Computed values

crystal  space group  system  functional  result
Br₂CaI₂Rb₂  I4/mmm  in the unit cell of Rb₂CaCl₂I₂  r2SCAN meta-GGA  mean distance to the closest neighbouring atom 3.081 Å; ⟨dNN⟩ (Br site, 2-fold coordination) 2.692 Å
BrClH₄Hg₂N₂  Pmm2  +1.2% (001) biaxial strain  r2SCAN meta-GGA  energy difference ΔE with respect to the unstrained lattice 0.545 meV per atom; mean in-plane normal stress in the tension-positive convention 0.559 GPa
BaInO₃  Pm-3m  -  r2SCAN-L  V/N 15.2 Å^3/atom
La3Pt2CuIn3  P-62m  -  HSE06 hybrid DFT  theoretical VBM–CBM gap 0.00 eV